With SevenNet-l3i5 (machine-learned potential), we obtain for ZnKCl3 in Pm-3m, cubic a G_VRH of 16.39 GPa, a polycrystalline Young's modulus (Hill) of 42.45 GPa, an elastic stiffness constant C11 of 52.25 GPa, an elastic stiffness constant C12 of 25.62 GPa, an elastic stiffness constant C44 of 18.83 GPa and a Hill-averaged Poisson ratio of 0.295.